Simulation summary

Q: What does HSE06@PBE give for the (11-20) face of lead mercury sulfide (PbHgS2) (R3m, rhombohedral) (6.1 Å slab)?
A: The ionization potential is 5.88 eV.

Q: What does GGA-PBEsol give for the (0001) surface of Ce2O3 (P-3m1) (11.9 Å film)?
A: The mean nearest-neighbor separation is 2.356 Å, the slab thickness between the outermost nuclei is 10.17 Å and the min. internuclear distance is 2.291 Å.

Q: What does GGA-PBEsol give for In substituting for Au in Au2CuSn3 (R-3c) (12.5% In)?
A: The length of lattice vector a is 7.520 Å, the lattice constant c is 15.95 Å, the ⟨d⟩ from the doped site to its 8 NNs is 2.893 Å and the change in cell volume per atom is 2.189 %.

Q: What does LDA give for the (1 1 0) face of intermetallic FeGa (Pm-3m, cubic) (10.2 Å slab) (remark: doubtful: it includes the strain energy of another functional's geometry)?
A: The surface formation energy is 2.13 J/m^2.